First-principles data

Calculations on TaMo₃C₄ (Pm3̄m) (keeping the TaTi₃C₄ lattice) with r²SCAN yield a density of states within about 0.2 eV of the Fermi level of 0.506 states/eV per atom, a shear modulus (Hill average) of 190.6 GPa, a Young's modulus (Hill average) of 487.0 GPa, an elastic constant C11 of 726.5 GPa, an elastic constant C12 of 185.2 GPa and an elastic constant C44 of 150.2 GPa.